{"formula": "AlN, layered hexagonal, buckling suppressed by constraint, cation-site dopants Ca (16.7%) and Hf (16.7%)", "case": "on a wurtzite-phase (0001) template at -1% epitaxial strain, single quasirandom Al32Ca8Hf8N48 supercell", "xc": "HSE06 on r²SCAN+rVV10 geometries", "remark": "not checked against measurements", "energy relative to the wurtzite film [meV per formula unit]": 375.5}